Simulation summary

crystal  space group  case  theory  remark  surface energy σ [J m-2]  experiment
TiGeSi  C2/c  (001) surface, 10.9 Å film  r²SCAN  doubtful: it includes the strain energy of another functional's geometry  1.82  -
Sn2GeSeTe2  P3m1  (11-20) surface, 6.4 Å film  TPSS  doubtful: it includes the strain energy of another functional's geometry  0.31  -
rock-salt ScS  Fm-3m  (110) surface, 10.9 Å film  PBEsol  -  1.09  -
(100) Ge3LaRh surface  I4mm  6.6 Å thick film  LDA  doubtful: it includes the strain energy of another functional's geometry  1.25  -
(001) trirutile magnesium tantalate surface  -  9.3 Å thick film  PET-MAD-S 1.6 (machine-learned potential)  -  2.15  -
(010) AlAsIn2Sb2 surface  Imm2  19.9 Å thick film  PBEsol  -  0.46  -
hexagonal FeGe  P6/mmm  (10-10) surface, 5.7 Å film  PET-OMat-S (machine-learned potential)  -  1.48  -
(001) Mo2Nb2W surface  C2/m  8.2 Å thick film  revPBE  doubtful: it includes the strain energy of another functional's geometry  2.89  -
(110) tungsten surface  Im-3m  17.9 Å thick film  r²SCAN  doubtful: it includes the strain energy of another functional's geometry  3.43  W (Im-3m): mean surface energy = 2.9 J/m²
(0001) As2Mo2O surface  R-3m  6.3 Å thick film  r²SCAN  doubtful: it includes the strain energy of another functional's geometry  0.71  -
(111) yttrium hexaboride surface  Pm-3m  4.7 Å thick film  LDA  -  1.87  -
(100) tetragonal molybdenum disilicide surface  -  6.4 Å thick film  PBEsol  -  2.96  -
Nb2AsP  Imm2  (010) surface, 6.8 Å film  PBEsol  -  2.68  -
SiGe2N4  P21/m  (010) surface, 7.6 Å film  PBEsol  -  2.38  -
chalcopyrite AgInS2  I-42d  (110) surface, 6.3 Å film  PET-OMat-S (machine-learned potential)  -  0.35  -
(001) Cu2Ru surface  I4/mmm  5.8 Å thick film  PBEsol  doubtful: it includes the strain energy of another functional's geometry  1.88  -
(11-20) SSeZn2 surface  R3m  7.8 Å thick film  PBE+D3(BJ)  doubtful: it includes the strain energy of another functional's geometry  0.58  -
(10-10) MoN2Ti surface  P-3m1  7.4 Å thick film  PBE  -  2.00  -
CrSb2  Pnnm  (001) surface, 4.7 Å film  PBE  doubtful: it includes the strain energy of another functional's geometry  0.64  -
cinnabar CdTe  P3121  (10-10) surface, 17.0 Å film  PBE  doubtful: it includes the strain energy of another functional's geometry  0.33  -
(001) epsilon-iron monosilicide surface  -  15.6 Å thick film  r2SCAN+rVV10  doubtful  3.03  -
Cd2AsCl  P3m1  (11-20) surface, 4.4 Å film  PBEsol  -  0.14  -
(010) K2O2Pd surface  Immm  7.9 Å thick film  PBEsol  -  0.60  -
(001) HZO surface  P21/c  10.8 Å thick film  PBE  -  1.29  -